1. Ge1 I2 La2 (P-3m1): derived from a calculation of effective masses (r²SCAN on HSE06+D3's structure, without spin-orbit coupling) lightest in-plane electron effective mass (r2SCAN) 0.28 m_0, r2SCAN electron m* along the heaviest in-plane direction divided by that along the lightest in-plane direction 1.0